Calculated properties

r2SCAN-D4/SMD//B3LYP-D4 run on the aqueous oxidation of the Si-H bond of Si(SiH3)(OH)2-H (a cluster model of silicon) by H2O2 with HF, 3 further explicit waters, etchant at 1 mol/L, its parts already together, multistep oxidation (remark: this method missed its lab check; the change with temperature is unreliable) finished: log10 of the Eyring rate per bond in s⁻¹ (80 °C, 1 mol/L of preassociated etchant) = 3.6
PBE0-D3(BJ)/SMD//B3LYP-D4 run on Ta₂O₅ etching by aqueous HF₂⁻ plus NH₄⁺ (cluster TaO(OH)₂-OTaO(OH)₂, Ta-O bond broken), 3 further explicit waters, etchant at 1 mol/L, its parts already together, a path on which the metal first binds the new group (remark: this method missed its lab check; the change with temperature is unreliable; rough, as its top isn't a saddle; the metal has fewer neighbors than in many solids, so may react far more easily than its film; the metal may hold too few waters; ωB97M-V's barriers on metals are below measured ones; forms with a further bridge, which can be much lower, were left out) finished: log10 of the Eyring rate per bond in s⁻¹ (80 °C, 1 mol/L of preassociated etchant) = 4.8
ωB97M-V/C-PCM//B3LYP-D4 run on wet-etch step in which aqueous OH⁻ breaks the Cd-S bond of the CdS cluster model Cd(OH)(H₂O)₂-SH, 3 further explicit waters, etchant at 1 mol/L, hydrolysis (remark: this method missed its lab check; the change with temperature is unreliable; the metal has fewer neighbors than in many solids, so may react far more easily than its film; the metal may hold too few waters; ωB97M-V's barriers on metals are below measured ones) finished: log10 of the Eyring rate per bond in s⁻¹ (80 °C, 1 mol/L of etchant) = 2.8
ωB97M-V/C-PCM//B3LYP-D4 run on aqueous cleavage of the Si-H bond of SiH2(NH2)-H (a cluster model of hydrogen-rich nitride or polysilazane) by HF, 3 further explicit waters, etchant at 1 mol/L, associative path (remark: this method missed its lab check; the change with temperature is unreliable; probably overstates the barrier, as another protonated group would leave first) finished: log10 of the Eyring rate per bond in s⁻¹ (80 °C, 1 mol/L of etchant) = -3.7
ωB97M-V/C-PCM//B3LYP-D4 run on the aqueous oxidation of the Ge-H bond of GeH3-H by ClO⁻, 3 further explicit waters, etchant at 1 mol/L, one-step oxidation (remark: this method missed its lab check; the change with temperature is unreliable; B3LYP-D4 and ωB97M-V disagree, so the saddle may be misplaced; only the oxidant's O transfer was searched, and its Cl transfer may be much faster; ωB97M-V's barriers for Ge and SiGe are far above those from measured etch rates) finished: log10 of the Eyring rate per bond in s⁻¹ (80 °C, 1 mol/L of etchant) = -7.9
ωB97M-V/C-PCM//B3LYP-D4 run on cleavage of the Si–Si bond in the Si cluster model SiH(SiH₃)F-SiH₃ by aqueous OH⁻, 3 further explicit waters, etchant at 1 mol/L, associative path (remark: this method missed its lab check; the change with temperature is unreliable) finished: log10 of the Eyring rate per bond in s⁻¹ (80 °C, 1 mol/L of etchant) = 6.9
r2SCAN-D4/SMD//B3LYP-D4 run on aqueous cleavage of the Si-O bond of Si(OH)F2-OH by F⁻ with NH4⁺, 3 further explicit waters, etchant at 1 mol/L, its parts already together, associative path (remark: this method missed its lab check; the change with temperature is unreliable) finished: log10 of the Eyring rate per bond in s⁻¹ (80 °C, 1 mol/L of preassociated etchant) = 6.1